Simulation summary

Crystal & Symmetry & System & Theory & Remark & Result \\
\hline
Cu(111) with adsorbed CNH$_{2}$ & - & - & rev-vdW-DF2 & - & shortest C–Cu bond length between adsorbate and surface 1.91 Å; intra-adsorbate C–N bond length 1.33 Å; intra-adsorbate N–H bond length 1.02 Å \\
Si$_{3}$N$_{4}$/Al$_{0.25}$Ga$_{0.75}$N structure with polar interfaces & - & N atom (bonded to 3 Si at 1.70 to 2.04 Å; 2.0 Å from the defect's centre; 1.8 Å into the amorphous Si3N4 from the interface at the N face (000-1) of Al0.25Ga0.75N) at a Si dangling bond (backed by three N) (charge -1; 1.0 Å into the amorphous Si3N4 from the interface at the N face (000-1) of Al0.25Ga0.75N) in a stack & PBEsol ΔSCF on HSE06 geometries & atoms' shifts narrowly missed their lab check; one small model of the interface & N 1s core-level shift relative to the same atom in the defect-free structure -1.19 eV; initial-state N 1s binding energy shift relative to the same atom in the defect-free structure -0.94 eV; screening part of the defect-induced N 1s core-level shift (same atom, with vs. without the defect) -0.25 eV \\
Pb grown pseudomorphically on monolayer WSe$_{2}$ & - & - & rev-vdW-DF2 & the same calculation in r2SCAN+rVV10 missed its lab check on wetting; the program warned about an electronic state & E$_{b}$(1 ML) = (E$_{slab}$ + N E$_{atom}$ − E$_{ML}$/slab)/N 2.68 eV \\
lithium metaniobate & R3c, no. 161 & LiNbO3-type structure, in compression along [10-10], other stresses relaxed & r2SCAN & past the first instability in r2SCAN & true compressive stress at 18% compression 44.9 GPa; true compressive stress at 20% compression 50.5 GPa; true compressive stress at 21% compression 51.4 GPa; true compressive stress at 22% compression 51.5 GPa \\
gas-phase dissociative ionization e⁻ + MoO2Cl2(NHMe2) → MoO2Cl(NHMe2)⁺ + Cl + 2 e⁻ & - & - & B2GP-PLYP-D3(BJ)//ωB97X-D3(BJ) & not checked against measurements & thermochemical threshold E$_{th}$(0 K) 10.47 eV \\
elemental silicon & - & substitutional sulfur (S$_\text{Si}$), in its lowest form at each charge & HSE06 & - & relaxation volume in charge state +2 with the Fermi level at the valence band maximum 0.0 Å^3; relaxation volume in charge state +2 with the Fermi level at the conduction band minimum -5.7 Å^3; dE_f/dε_∥ ((001) biaxial strain, tension positive, charge state +2, E$_{F}$ = E$_{VBM}$) 0 meV/%; ∂E$_{form}$/∂ε for [110] uniaxial loading with free lateral relaxation, tensile strain positive, charge +2, Fermi energy at the VBM 0 meV/% \\
intermediate complex in the ligand exchange Rh(CH$_{2}$CHCH$_{2}$)$_{3}$ + AlH$_{3}$ → RhH(CH$_{2}$CHCH$_{2}$)$_{2}$ + AlH$_{2}$(CH$_{2}$CHCH$_{2}$) in the gas phase & - & singlet, with both the old and the new bonds & PBE0-D3(BJ)//ωB97X-D3(BJ) & not checked against measurements & enthalpy change from the free reactants at 298 K -111.6 kJ/mol \\
gas-phase ion-pair formation e⁻ + BH3(py) → BH2(py)⁺ + H⁻ + e⁻ & - & py: pyridine & PBE0-D3(BJ)//ωB97X-D3(BJ) & not checked against measurements & thermochemical threshold E$_{th}$(0 K) 8.41 eV \\
aqueous-phase hydrolysis of the Sn-O linkage by water in the Sn(OH)$_{2}$F-OSn(OH)$_{3}$ cluster representing SnO$_{2}$ & - & 3 further explicit waters, in pure water, hydrolysis & PBE0-D3(BJ)/SMD//B3LYP-D4 & this method missed its lab check; the metal has fewer neighbors than in many solids, so may react far more easily than its film; the metal may hold too few waters; ωB97M-V's barriers on metals are below measured ones; forms with a further bridge, which can be much lower, were left out & ΔG‡ at 25 °C (maximum rise in G from the reactants or any prior minimum) 39.2 kJ/mol; common logarithm of the transition-state theory (TST) rate per bond per second in pure water at 25 °C 5.9 \\
Hf$_{0.5}$Zr$_{0.5}$O$_{2}$ (polar orthorhombic Pca2₁) doped with Ba on 6.25% of the cation sublattice and charge-balanced by vacancies on 3.12% of O sites & - & (111) film at +2% biaxial strain, one quasi-random Hf15Zr15Ba2O62 cell, single domain, axis 1 the long one and 3 along the polarization as counted from fluorite & r2SCAN & not checked against measurements; the polar phase is strongly distorted & piezoelectric stress coefficient e$_{31}$ -3.48 C/m2; piezoelectric stress coefficient e$_{32}$ -3.18 C/m2; piezoelectric stress coefficient e$_{15}$ -0.63 C/m2; piezoelectric stress coefficient e$_{24}$ 0.41 C/m2 \\
cobalt monosilicide & P2$_{1}$3, no. 198 & phosphorus in an interstitial position (P$_\text{i}$) & RPBE + defect scattering theory & not checked against measurements; only the initial slope, as a whole at.% may add far less; may not be converged with the cell's size; a host atom left its site as it relaxed & dilute-limit defect resistivity per at.% 1980 μΩ cm per at.% \\
gaseous Al(vinyl)3⁺ & - & doublet, cation of: trivinylaluminium & ωB97X-D3(BJ) & - & zero-point energy 3.386 eV \\
Ta(NtBu)(NEt2)3 adsorbed on hydroxylated monoclinic HfO2(-111), with 2.3 terminal OH, 2.3 bridging OH and 2.3 H2O per nm² & - & coverage 0.57 per nm², intact & r2SCAN+rVV10 & - & slab deformation energy 0.33 eV; adsorbate strain energy (distortion/interaction analysis) 0.20 eV; adsorbate-surface interaction energy E$_{int}$ at the adsorbed geometry -1.86 eV; dispersion component of the adsorption energy from the nonlocal correlation functional -0.93 eV \\
low-density non-crystalline InGaZnO$_{4}$ (mass density 5.53 g/cm³) & - & O atom (bonded to 2 In and 2 Zn at 1.92 to 2.21 Å), defect-free, quenched sample 7 & LAK on r2SCAN geometries & such values missed their lab check; a learned potential made the glass & ¹⁷O C_Q -1.11 MHz \\
O on Se's site beside a vacancy of Se across the layer in free-standing monolayer 2H-MoSe2 & - & - & dielectric-dependent range-separated hybrid r2SCAN & - & most stable charge state for E$_{F}$ at midgap 0.00 e; largest stable q (signed) 1 e; minimum stable charge state -1 e \\
methylated amorphous SiO2 (a model of SiOCH), with 2.8 Si-CH3 and 1.4 OH per nm², carrying the product of O-H* + Ru(tmm)(CO)3 → O-Ru(CO)3(tmm·H)* & - & reaction Ru(CO)3(tmm·H)* + H2 → RuH(CO)3* + tmm·H2, 1.45 nm² cell, gas at 10 Pa & transition-state theory on rev-vdW-DF2//r2SCAN+rVV10 & not checked against measurements; one patch of a glass that a learned potential made; the precursor's own reaction is doubtful; the slab may have a lower form & Arrhenius activation energy of the surface reaction starting from the adsorbed state at 250 °C 1.13 eV; base-10 logarithm of the unimolecular rate constant from the adsorbed state in s⁻¹ at 250 °C -0.5; log10 of the back-reaction rate constant in s⁻¹ at 250 °C -2.2; E$_{a}$,des of the gaseous product at 250 °C (Arrhenius) 1.25 eV; log10 k in s⁻¹ for the product desorption step at 250 °C 5.5; log10 of the reaction probability at 250 °C -13.4 \\